Computed values

1. Fe3Rh3Si2 (No. 160): r2SCAN meta-GGA per-atom electron population of the occupied Fe(3d) states 6.6, Fe 3d-band center vs. EF (occupied states) -3.52 eV, per-atom electron population of the occupied Rh(4d) states 8.4, Rh 4d-band center vs. EF (occupied states) -3.83 eV, per-atom electron population of the occupied Si(3p) states 3.0, Si 3p-band center vs. EF (occupied states) -5.10 eV